DFT results

- (2×1)-reconstructed Si(100) surface with each dimer atom capped by a single H, band of the antisymmetric C-H stretch of CH3 bonded to C (6 modes per cell) at the reacting site after the step Si-H* + Hf(NEtMe)4 → Si-Hf(NEtMe)3* + HNEtMe, A<sub>cell</sub> = 1.2 nm²: PBEsol (remark: the product may have lower forms) mean length of the bonds involved in the stretch 1.103 Å
- α-cristobalite SiO2(101) with 4.9 single silanols per nm², band of the symmetric C-H stretch of CH2 bonded to two C (mixed with the symmetric C-H stretch of CH3 bonded to C; one mode per cell) at the reacting site after the step O-H* + Si(nPr)Cl3 → O-Si(nPr)Cl2* + HCl, 1.6 nm² cell: r2SCAN+rVV10 (remark: the product may have lower forms) mean length of the bonds involved in the stretch 1.096 Å, Cartesian spring constant between the bonded atoms along the internuclear axis 29.1 eV/Å², band composition (share of the assigned motion) 67 %